- amorphous InGaZnO_x (In/Ga/Zn molar ratio 2/3/1), In atom (bonded to 6 O; 3.89 Å from the defect) at an O vacancy holding one H (charge +1; as H on metal; the missing O was bonded to 1 In, 1 Ga and 2 Zn; nearest metals Zn at 1.9 Å, Zn at 2.0 Å, Ga at 2.1 Å, In at 2.4 Å and In at 3.3 Å): r²SCAN (remark: not checked against measurements; a learned potential made the glass; without the cell's charged background, about 0.2 eV higher per unit of positive charge; with the core hole its sign may differ) initial-state indium 1s core-electron binding energy minus its mean value in the film without defects 0.09 eV, initial-state indium 1s core-electron binding energy minus that of the same atom without the defect 0.15 eV